{"compound": "ordered MoVS2.5Se1.5", "space_group": "Pm", "system": "neutral vacant vanadium site (next to 1 S and 5 Se), supercell size: 24 atoms, reference: pure elements", "method": "PET-MAD-S 1.6 (machine-learned potential)", "remark": "doubtful: it includes the strain energy of another functional's geometry", "defect formation energy [eV]": 4.87}